## Dy(OH)2Cl (space group P21/m)
r²SCAN+rVV10 shifted to the HSE06 gap results
refractive index at long wavelengths: 1.81
electronic permittivity: 3.29
refractive index at 589 nm: 1.84
birefringence at long wavelengths: 0.054
birefringence at 589 nm: 0.056
Abbe number: 55

## Ta4Nb5V (space group P4/mmm)
DFT-r2SCAN results
mean Bader basin volume (Ta): 18.8 Å³
mean Bader basin volume (Nb): 17.6 Å³
mean Bader basin volume (V): 14.1 Å³